Calculated properties

DFT-LDA gives As on the O site (AsO) (site 1 of 3) in NaH3N2C2O3 (P21/m) (1/12 substitution) a total spin moment per cell of 1 Bohr magnetons and a highest spin magnetic moment among all atomic sites of 0.331 Bohr magnetons.
SCAN+rVV10 predicts that Sb substituting for Ge in Zr2TiGeO8 (I-4) (1 in 4) has a total spin moment per cell of 1 Bohr magnetons and a highest spin magnetic moment among all atomic sites of 0.260 Bohr magnetons.
r²SCAN+rVV10 gives Sn substituting for Ni in ilmenite NiTiO3 (R-3) (12.5% Sn) (remark: not the ground state) a total spin moment per cell of 12 Bohr magnetons and a highest spin magnetic moment among all atomic sites of 1.611 Bohr magnetons.
r2SCAN meta-GGA predicts that a neutral Mg antisite on the Cl site (MgCl) (next to 2 Mg and 1 Mn) in a sheet of Mg2MnCl6 (calculated in a cell of 27 atoms) has a total spin moment per cell of 16 Bohr magnetons and a highest spin magnetic moment among all atomic sites of 4.656 Bohr magnetons.
vdW-DF-C09 predicts that Ag on the Mg site (AgMg) in Mg4P6N12S (I-43m) (Ag doping level: 12.5%) has a total spin moment per cell of 0.999 Bohr magnetons and a highest spin magnetic moment among all atomic sites of 0.254 Bohr magnetons.
HSE06 hybrid DFT gives a neutral vacancy on the As sublattice (VAs) (site 2 of 2) in Ga4As3Sb (Pmm2) (calculated in a cell of 32 atoms) (remark: doubtful) a total spin moment per cell of 0.500 Bohr magnetons and a highest spin magnetic moment among all atomic sites of 0.051 Bohr magnetons.
DFT (PBEsol) gives a neutral Li interstitial (Li(i)) in monazite-type CaSeO4 (calculated in a cell of 24 atoms) a total spin moment per cell of 1 Bohr magnetons and a highest spin magnetic moment among all atomic sites of 0.297 Bohr magnetons.
vdW-DF2 predicts that Cd on the Cr site (CdCr) in MnCrF5 (C2/c) (Cd doping level: 16.7%) has a total spin moment per cell of 44 Bohr magnetons and a highest spin magnetic moment among all atomic sites of 4.480 Bohr magnetons.
AM05 predicts that Re substituting for Sn in alpha-SnS (Pnma) (1 in 16) has a total spin moment per cell of 1.001 Bohr magnetons and a highest spin magnetic moment among all atomic sites of 0.783 Bohr magnetons.
mBJ predicts that Al on the Si site (AlSi) (site 3 of 4) in SnGeSi4N8 (Pm) (1/8 substitution) has a total spin moment per cell of 1 Bohr magnetons and a highest spin magnetic moment among all atomic sites of 0.467 Bohr magnetons.
r2SCAN meta-GGA predicts that Sb on the S site (SbS) in stannite-type Cu2ZnSiS4 (1/16 substitution) (remark: doubtful) has a total spin moment per cell of 0.333 Bohr magnetons and a highest spin magnetic moment among all atomic sites of 0.054 Bohr magnetons.
r²SCAN+D3(BJ)-ATM gives Sb on the Sn site (SbSn) in Al2SnWO8 (Cm) (1/4 substitution) a total spin moment per cell of 0.999 Bohr magnetons and a highest spin magnetic moment among all atomic sites of 0.365 Bohr magnetons.
DFT-LDA gives As substituting for O (site 1 of 4) in Ba2MgO3 (C2/c) (1 in 12) (remark: doubtful) a total spin moment per cell of 0.500 Bohr magnetons and a highest spin magnetic moment among all atomic sites of 0.260 Bohr magnetons.
r2SCAN meta-GGA gives Al substituting for Sn in SnGeO4 (Cmmm) (25% Al) (remark: doubtful) a total spin moment per cell of 0.185 Bohr magnetons and a highest spin magnetic moment among all atomic sites of 0.049 Bohr magnetons.
r2SCAN meta-GGA gives Si on the O site (SiO) in SrRu2O6 (P-31m) (Si doping level: 5.56%) (remark: doubtful: the run may have ended in a false, metastable or unconverged electronic or spin state) a total spin moment per cell of 6 Bohr magnetons and a highest spin magnetic moment among all atomic sites of 1.361 Bohr magnetons.
r2SCAN meta-GGA gives Ga substituting for Ni in La2NiPtO6 (C2/m) (1 in 4) (remark: not the ground state; doubtful: the moment doesn't fit the electron count, so bands are partly filled on this k-mesh) a total spin moment per cell of 5.15 Bohr magnetons and a highest spin magnetic moment among all atomic sites of 1.552 Bohr magnetons.
TM gives a neutral vacancy on the Te sublattice (VTe) (next to 6 Pb) in Pb3SnSe2Te2 (P4mm) (calculated in a cell of 32 atoms) (remark: doubtful) a total spin moment per cell of 0.282 Bohr magnetons and a highest spin magnetic moment among all atomic sites of 0.032 Bohr magnetons.
DFT-LDA gives Cl on the S site (ClS) (next to 2 Hf and 1 Zr) in a sheet of HfZrTiS6 (Cl doping level: 8.33%) (remark: doubtful) a total spin moment per cell of 0.245 Bohr magnetons and a highest spin magnetic moment among all atomic sites of 0.088 Bohr magnetons.
r2SCAN meta-GGA predicts that Pb on the In site (PbIn) in La2ScInO6 (P21/c) (1/4 substitution) has a total spin moment per cell of 1 Bohr magnetons and a highest spin magnetic moment among all atomic sites of 0.157 Bohr magnetons.
rVV10 predicts that Ba substituting for Cs in Cs2MoF6 (P-3m1) (1 in 6) has a total spin moment per cell of 7 Bohr magnetons.
r2SCAN meta-GGA gives a neutral vacancy on the Hf sublattice (VHf) (next to 4 S and 2 Se) in a sheet of Hf5S8Se2 (calculated in a cell of 30 atoms) (remark: doubtful: the moment doesn't fit the electron count, so bands are partly filled on this k-mesh) a total spin moment per cell of 0.669 Bohr magnetons and a highest spin magnetic moment among all atomic sites of 0.397 Bohr magnetons.
r2SCAN meta-GGA gives Mo substituting for Sr (12-fold site) in Ruddlesden–Popper Sr3Ti2O7 (I4/mmm) (1 in 12) a total spin moment per cell of 4 Bohr magnetons.
DFT (PBEsol) gives a neutral vacancy on the Cl sublattice (VCl) in KICl2 (C2/c) (calculated in a cell of 32 atoms) a total spin moment per cell of 1 Bohr magnetons and a highest spin magnetic moment among all atomic sites of 0.462 Bohr magnetons.
r²SCAN+rVV10 predicts that Pt on the Rh site (PtRh) in a sheet of RhAlCl6 (1/4 substitution) has a total spin moment per cell of 1 Bohr magnetons and a highest spin magnetic moment among all atomic sites of 0.538 Bohr magnetons.
rev-vdW-DF2 predicts that a neutral H interstitial (H(i)) in TaIrCoAl (R3m) (calculated in a cell of 32 atoms) (remark: doubtful: the moment doesn't fit the electron count, so bands are partly filled on this k-mesh) has a total spin moment per cell of 0.778 Bohr magnetons and a highest spin magnetic moment among all atomic sites of 1.234 Bohr magnetons.
DFT (PBEsol) predicts that Sb substituting for Si in SrSiO3 (Pna21) (1 in 8) has a total spin moment per cell of 1 Bohr magnetons and a highest spin magnetic moment among all atomic sites of 0.255 Bohr magnetons.
DFT (PBEsol) gives Sn substituting for V in Mg3V2O8 (R-3m) (1 in 4) a total spin moment per cell of 1 Bohr magnetons and a highest spin magnetic moment among all atomic sites of 0.265 Bohr magnetons.
WC gives a neutral vacancy on the Tl sublattice (VTl) (4-fold site) in Tl2CO3 (C2/m) (calculated in a cell of 36 atoms) a total spin moment per cell of 0.998 Bohr magnetons and a highest spin magnetic moment among all atomic sites of 0.269 Bohr magnetons.
r2SCAN meta-GGA gives a neutral Ir antisite on the Al site (IrAl) (site 1 of 2) in ZrTiFe2Ir2Al2 (P-4m2) (calculated in a cell of 32 atoms) (remark: doubtful: the moment doesn't fit the electron count, so bands are partly filled on this k-mesh) a total spin moment per cell of 3.031 Bohr magnetons and a highest spin magnetic moment among all atomic sites of 1.702 Bohr magnetons.
TM predicts that neutral interstitial Tl (Tl(i)) in CsTlBr2 (R-3m) (calculated in a cell of 28 atoms) has a total spin moment per cell of 1 Bohr magnetons and a highest spin magnetic moment among all atomic sites of 0.130 Bohr magnetons.
optPBE-vdW predicts that Cd on the In site (CdIn) (site 1 of 2) in CsLaIn2I6 (R3) (Cd doping level: 12.5%) (remark: doubtful: the moment doesn't fit the electron count, so bands are partly filled on this k-mesh) has a total spin moment per cell of 0.781 Bohr magnetons and a highest spin magnetic moment among all atomic sites of 0.212 Bohr magnetons.
r²SCAN+D3(BJ) gives a neutral vacancy on the Ba sublattice (VBa) (site 1 of 2) in Ba2RuAlO6 (R-3m) (calculated in a cell of 40 atoms) (remark: not the ground state) a total spin moment per cell of 10 Bohr magnetons and a highest spin magnetic moment among all atomic sites of 1.600 Bohr magnetons.